Ti2N2O (Cmc21) by AM05 => conduction-band effective mass 0.90 m_e
xenotime-type ScPO4, +0.5% (001) biaxial strain by LDA (remark: doubtful) => conduction-band effective mass 2.09 m_e
AlBiO3 (R3m), +0.5% (0001) biaxial strain by GLLB-SC => conduction-band effective mass 0.36 m_e
SnZrPb2Se6 (Cm) by mBJ => conduction-band effective mass 0.71 m_e
VNbTa2O10 (Pm) by PBE (remark: doubtful) => conduction-band effective mass 3.94 m_e
CuCa2GaSe4 (I-42m) by r²SCAN => conduction-band effective mass 0.21 m_e
Hf2ZrTiS8 (Pmm2), at 4.5 GPa by PBEsol => conduction-band effective mass 0.24 m_e
TiZrBa2O6 (Pmm2), -0.8% axial strain in the [100] direction by PBEsol => conduction-band effective mass 0.68 m_e
AlYO3 (R32), +1.2% axial strain in the [1-100] direction by r²SCAN => conduction-band effective mass 0.55 m_e
Ir2ClBr5 (Amm2) by PBE+D3(BJ) (remark: doubtful) => conduction-band effective mass 1.33 m_e
SrZn2N2 (P-3m1) by PBEsol => conduction-band effective mass 0.08 m_e
SiO2 (P6222), -2% (11-20) biaxial strain by PBE+D3(BJ) => conduction-band effective mass 0.54 m_e [experimental value: SiO2 (amorphous): electron mass 0.5 m_e (film, tunnelling effective mass, thermally grown thin oxide, Fowler-Nordheim tunnelling)]
orthorhombic TiBaO3 by GLLB-SC => conduction-band effective mass 0.90 m_e [experimental value: TiBaO3 (P4mm): electron mass 6.5 m_e (n-type)]
KNa2Se3 (Amm2) by PBE (remark: doubtful: the gap is so narrow that the bands may be inverted) => conduction-band effective mass 0.34 m_e
MoSSe, nanosheet, in-plane strain: +3%, biaxial by rSCAN => conduction-band effective mass 0.42 m_e
TiHfSr2O6 (Fm-3m), +0.8% (001) biaxial strain by PBEsol => conduction-band effective mass 0.61 m_e
thorium brannerite (Ti2ThO6), +1% axial strain in the [001] direction by r²SCAN (remark: doubtful) => conduction-band effective mass 1.91 m_e
HfS2 (Fd-3m), +2% (111) biaxial strain by PBE => conduction-band effective mass 0.34 m_e
Sb2Se3 (Pnma), +1% axial strain in the [010] direction by PBE+D3(BJ) (remark: doubtful) => conduction-band effective mass 0.16 m_e [experimental value: unstrained Sb2Se3 (Pnma): electron mass 2.2 m_e]
GeSc2Se2Te2 (I-4m2) by PBEsol (remark: doubtful: the gap is so narrow that the bands may be inverted) => conduction-band effective mass 0.44 m_e
zircon-type VBiO4, -1.2% axial strain in the [110] direction by LDA => conduction-band effective mass 1.08 m_e
GeSi4 (R3m), under uniaxial strain of +3% in the [11-20] direction, other dimensions fixed by PBE => conduction-band effective mass 0.29 m_e
CdCaAsBr (Pmm2) by LDA => conduction-band effective mass 0.24 m_e
TiZrO4 (C2/m), +0.8% axial strain in the [010] direction by PBE => conduction-band effective mass 1.97 m_e
MgZnSnGeO6 (R3) by PBEsol => conduction-band effective mass 0.25 m_e
Na2CuF4 (P21/c), -0.75% biaxial strain in the (100) plane by PBEsol (remark: doubtful) => conduction-band effective mass 4.26 m_e
MoWO6 (Pm), +1.2% (001) biaxial strain by rev-vdW-DF2 (remark: doubtful) => conduction-band effective mass 0.89 m_e
ScInZn3O6 (R3m), +3% axial strain in the [11-20] direction by PBEsol => conduction-band effective mass 0.26 m_e
Ge3Si5 (Amm2) by r²SCAN => conduction-band effective mass 0.35 m_e
Ti3HfO8 (Cmmm), -1.5% (100) biaxial strain by PBE+U => conduction-band effective mass 0.84 m_e
ScGa2AlO6 (R3) by r²SCAN => conduction-band effective mass 0.39 m_e
SnHfCd4O8 (P2/m), +1% (010) biaxial strain by PBEsol => conduction-band effective mass 0.16 m_e